compound & space group & case & theory & remark & result \\
\hline
bare (100) face of TiN & - & reaction HfCl4 → HfCl3* + Cl* at a full inhibitor layer of pyridine (bound by pyridine → C5H4N* + ½ H2; 4.5 per nm²), 1.78 nm² cell & rev-vdW-DF2//r2SCAN+rVV10 & not checked against measurements; other bonds change too; the inhibitors move aside, over an unknown barrier; the top may be a constrained point on the way into the layer & transition-state energy (relative to the separated reactants) 1.53 eV; shift of the transition-state energy by the inhibitor (inhibited less uninhibited surface, each at its best site) 3.20 eV \\
low-density a-InGaZnO$_4$ (ρ = 5.24 g/cm³) & - & In atom (bonded to 5 O at 2.07 to 2.18 Å), defect-free, quenched sample 6 & HSE06 on r2SCAN geometries & such values missed their lab check, which had only other elements; a learned potential made the glass & quadrupole coupling C_Q of ¹¹⁵In 283 MHz \\
reaction Rh(EtCp)* → Rh(cyclo[C(CHCH3)CHCHCHCH])* + H* on Rh(111) precovered with 4.0 N per nm² & - & 1.01 nm² cell & optB88-vdW//rev-vdW-DF2 & the same calculation in rev-vdW-DF2 missed its lab check on clean surfaces' barriers & activation barrier from the adsorbed reactant 1.13 eV; reverse activation barrier from the separately adsorbed products 0.69 eV \\
gaseous Ru(C2Me2)(CO)3 & - & name: (2-butyne)tricarbonylruthenium & binary-encounter-Bethe (BEB) theory on Hartree-Fock orbitals with an ωB97M-V threshold & not checked against measurements; Hartree-Fock's electronic state may differ from DFT's & total electron-impact ionization cross section at 70 eV 21.7 Å²; total electron-impact ionization cross section at 100 eV 21.8 Å²; total electron-impact ionization cross section at 200 eV 18.0 Å²; total electron-impact ionization cross section at 500 eV 11.0 Å²; total electron-impact ionization cross section at 1000 eV 6.74 Å² \\
wurtzite-structure Al$_{0.75}$Sc$_{0.25}$N with 16.7% of its cation sites occupied by La & - & (0001) film at -3% biaxial strain, one quasi-random Al28Sc12La8N48 cell & PBEsol & the same calculation in HSE06 missed its lab check & computed band gap (counting any defect levels) 2.09 eV \\
SiHCl* ⟶ SiH* + Cl* at the Si-terminated (011) facet of IrSi (lattice constants b < a < c) & - & - & rev-vdW-DF2 & this method missed its lab check; no saddle, as the path falls straight to the products & energy of the proposed path's top above the adsorbed reactant 0.27 eV \\
amorphous phase of In-Ga-Zn-O with 10:1:1 cation stoichiometry & - & Ga atom (neighbours O at 1.83, 1.85, 1.86 and 1.89 Å; nearest metal In at 3.21 Å), defect-free, quenched sample 3 & LAK ΔSCF on r2SCAN geometries & not checked against measurements; a learned potential made the glass & core-level Ga 2p binding-energy shift (relative to its element's mean in the defect-free film) 0.07 eV \\
TiSi$_2$ (titanium disilicide) & Fddd, no. 70 & unsupported 0.64-nm-thick nanosheet with (001) faces, made, with a the shortest axis and c the longest, 3 atomic layers, with 5.1 O atoms/nm² adsorbed in an ordered layer on the top face, 300 K, current along [100] & r²SCAN & not checked against measurements & ballistic conductance per width 2.65 G₀/nm; ballistic conductance per cross-sectional area 0.321 ×10¹⁵ S/m²; ratio to the bulk's ballistic conductance per area 0.480; ratio to the bulk's conductivity (at the same constant relaxation time) 0.220; ratio to the clean film's ballistic conductance (along the same crystal direction) 0.522 \\
Mo3Si & Pm-3n & free-standing 0.43 nm thick (110) film, 5 atomic layers, both faces Si-terminated, 300 K, current along [1-10] & PBEsol on rescaled r2SCAN geometries & not checked against measurements & ballistic conductance per width 4.33 G₀/nm; ballistic conductance per cross-sectional area 0.780 ×10¹⁵ S/m²; ratio to the bulk's ballistic conductance per area 1.01; ratio to the bulk's conductivity (at the same constant relaxation time) 0.761 \\
alpha-gallium oxide & R-3c, no. 167 & Al$_{\mathrm{Ga}}$, neutral, 1e20 defects/cm³, 300 K, relaxation-time approximation & r2SCAN + T-matrix and Boltzmann transport & this method missed its lab check & phonon frequency (below which 50% of the heat is carried) 2.6 THz; phonon mean free path (below which 50% of the heat is carried) 70 nm \\
the aqueous equilibrium [SbF(OH)2(H2O)] + HF ⇌ [SbF2(OH)(H2O)2] & - & - & ωB97M-V/SMD//B3LYP-D4 with no outer waters & not checked against measurements, and ωB97M-V/SMD's mean absolute error on binding constants is 8.1 log units & log10 of the equilibrium constant at 25 °C 4.2; standard Gibbs energy of reaction at 25 °C -24.1 kJ/mol \\
gaseous GaF3(OMe2) & - & name: (dimethyl ether)trifluorogallium & ωB97M-V//ωB97X-D3(BJ) & - & Ga 4s share of the extra electron's orbital in the fragmented anion 45 %; Ga 4p share of the extra electron's orbital in the fragmented anion 25 %; F 2p share of the extra electron's orbital in the fragmented anion 23 %; share of the extra electron's orbital in the fragmented anion that lies outside the free atoms' occupied shells 6 %; root-mean-square radius of the extra electron's orbital in the fragmented anion 1.7 Å \\